DFT results

Crystal	Symmetry	System	Method	Remark	Result
ZrAu$_{3}$NaTe$_{4}$	No. 111	(100) in-plane biaxial strain of -3.6%, no out-of-plane cell relaxation	PET-MAD-S 1.6 (machine-learned potential)	-	E$_{strain}$ 25.91 meV atom⁻¹; average in-plane stress (σ$_{xx}$ + σ$_{yy}$)/2 (tensile > 0) -3.816 GPa
V$_{2}$OH$_{2}$F$_{2}$	No. 15	+2.4% shear, axes [010] and [001]	MACE-MPA-0 (machine-learned potential)	-	E$_{strain}$ 0.536 meV atom⁻¹; σ$_{shear}$ 0.887 GPa
Co5Pd	P4/mmm	+1.5% biaxial strain in the (110) plane	EAM (force field)	-	E$_{strain}$ 2.570 meV atom⁻¹; average in-plane stress (σ$_{xx}$ + σ$_{yy}$)/2 (tensile > 0) 2.191 GPa
PdNiCuSn	Pmmm	+3.6% shear strain between [001] and [010]	MACE-MPA-0 (machine-learned potential)	-	E$_{strain}$ 3.440 meV atom⁻¹; σ$_{shear}$ 2.114 GPa
Si$_{5}$Ge$_{6}$C	No. 156	+1.5% [0001] uniaxial strain, lateral dimensions fixed	GFN1-xTB (tight binding)	-	E$_{strain}$ 2.381 meV atom⁻¹; tension-positive uniaxial stress 2.316 GPa
PtIrRuMo$_{3}$	No. 38	+2.4% [001] uniaxial strain, lateral dimensions fixed	DFT-PBEsol	doubtful	E$_{strain}$ 11.82 meV atom⁻¹
Co$_{3}$Cr	No. 139	biaxial ε$_{∥}$ = +1%, (001) plane	MEAM (force field)	-	E$_{strain}$ 1.453 meV atom⁻¹; average in-plane stress (σ$_{xx}$ + σ$_{yy}$)/2 (tensile > 0) 2.064 GPa
CsHI$_{2}$	No. 140	[100] axis strained uniaxially by -1%	SevenNet-0 (machine-learned potential)	-	E$_{strain}$ 0.261 meV atom⁻¹; tension-positive uniaxial stress -0.177 GPa
NbP$_{2}$	No. 12	biaxial ε$_{∥}$ = +3%, (001) plane	r²SCAN+D3(BJ)-ATM	-	E$_{strain}$ 25.21 meV atom⁻¹; average in-plane stress (σ$_{xx}$ + σ$_{yy}$)/2 (tensile > 0) 8.091 GPa
SC16 GaAs	-	[110] axis strained uniaxially by +2%	DFT-HSE06	-	E$_{strain}$ 3.077 meV atom⁻¹; tension-positive uniaxial stress 2.319 GPa
InCdRbI$_{4}$Br$_{2}$	No. 5	biaxial ε$_{∥}$ = +1.5%, (001) plane	DFT-r2SCAN	-	E$_{strain}$ 1.479 meV atom⁻¹; average in-plane stress (σ$_{xx}$ + σ$_{yy}$)/2 (tensile > 0) 0.399 GPa
Pt$_{7}$Ti	No. 139	biaxial ε$_{∥}$ = -0.5%, (001) plane	EAM (force field)	-	E$_{strain}$ 0.474 meV atom⁻¹; average in-plane stress (σ$_{xx}$ + σ$_{yy}$)/2 (tensile > 0) -1.014 GPa
LaSO	No. 64	biaxial ε$_{∥}$ = -1.2%, (010) plane	SCAN	-	E$_{strain}$ 3.291 meV atom⁻¹; average in-plane stress (σ$_{xx}$ + σ$_{yy}$)/2 (tensile > 0) -2.139 GPa
GaAgMgBa	No. 160	[0001] axis strained uniaxially by +2.4%	N12	doubtful	E$_{strain}$ 1.946 meV atom⁻¹
AgC$_{2}$N$_{3}$	No. 62	biaxial ε$_{∥}$ = +2.4%, (100) plane	DFT-PBEsol	-	E$_{strain}$ 0.157 meV atom⁻¹; average in-plane stress (σ$_{xx}$ + σ$_{yy}$)/2 (tensile > 0) 0.273 GPa
Fe$_{15}$Pt	No. 221	[001] axis strained uniaxially by -0.5%	MEAM (force field)	-	E$_{strain}$ 0.152 meV atom⁻¹; tension-positive uniaxial stress -0.823 GPa
Cu$_{2}$Pt$_{2}$Co	No. 164	[0001] axis strained uniaxially by -1.2%	EAM (force field)	-	E$_{strain}$ 1.065 meV atom⁻¹; tension-positive uniaxial stress -2.279 GPa
C18H12F4	P-1	+2% uniaxial strain along [010], other dimensions held	rVV10	-	E$_{strain}$ 0.172 meV atom⁻¹; tension-positive uniaxial stress 0.364 GPa
PdCu$_{3}$Ca$_{2}$Ge$_{2}$P$_{2}$	No. 5	(001) in-plane biaxial strain of +2.4%, no out-of-plane cell relaxation	SevenNet-0 (machine-learned potential)	-	E$_{strain}$ 9.589 meV atom⁻¹; average in-plane stress (σ$_{xx}$ + σ$_{yy}$)/2 (tensile > 0) 3.582 GPa
UO3	P212121	+5.4% shear strain between [100] and [010]	PET-OMat-S (machine-learned potential)	-	E$_{strain}$ 11.65 meV atom⁻¹; σ$_{shear}$ 4.830 GPa
Ba2Pd6GaAs	R-3m	-0.5% uniaxial strain along [0001]	DFT-PBEsol	-	E$_{strain}$ 0.117 meV atom⁻¹; tension-positive uniaxial stress -0.334 GPa
L12 TiPd3	Pm-3m	+2.4% biaxial strain in the (111) plane, other dimensions held	optB88-vdW	-	E$_{strain}$ 22.23 meV atom⁻¹; average in-plane stress (σ$_{xx}$ + σ$_{yy}$)/2 (tensile > 0) 8.918 GPa
Pb2Sn2S3Te	Pmm2	-3.6% uniaxial strain along [100]	DFT-PBEsol	-	E$_{strain}$ 6.446 meV atom⁻¹; tension-positive uniaxial stress -2.080 GPa
MoO$_{3}$-II	-	biaxial ε$_{∥}$ = -1%, (001) plane	DFT (LDA)	-	E$_{strain}$ 2.504 meV atom⁻¹; average in-plane stress (σ$_{xx}$ + σ$_{yy}$)/2 (tensile > 0) -3.385 GPa